TiBr₄ adsorbed on the Si-terminated (111) face of C54-type TiSi₂ after preadsorption of 17.6 Ti atoms per nm², slab area 1.36 × 10⁻¹⁴ cm² per cell
functional: rev-vdW-DF2
remark: the program warned about an electronic state; it may split as it lands
shortest bond from adsorbate Ti to surface Ti: 2.69 Å
shortest bond from adsorbate Br to surface Ti: 2.52 Å
longest Ti-Br bond length within the adsorbate: 2.81 Å

Ti(C₂H₅)Cl₃ on the γ-TiAl(110) surface terminated by Al
functional: rev-vdW-DF2
shortest bond from adsorbate Ti to surface Ti: 2.74 Å
shortest bond from adsorbate Ti to surface Al: 2.74 Å
shortest bond from adsorbate C to surface Al: 2.19 Å
shortest bond from adsorbate Cl to surface Al: 2.33 Å
Ti-C bond length within the adsorbate: 2.36 Å
Ti-H bond length within the adsorbate: 2.10 Å

Ti(cyclo[CCHCHCHCH]) adsorbed on Al-terminated Al3Ti(110)
functional: rev-vdW-DF2
shortest bond from adsorbate Ti to surface Ti: 2.58 Å
shortest bond from adsorbate Ti to surface Al: 2.76 Å
shortest bond from adsorbate C to surface Al: 2.00 Å
longest Ti-C bond length within the adsorbate: 2.41 Å
longest C-C bond length within the adsorbate: 1.45 Å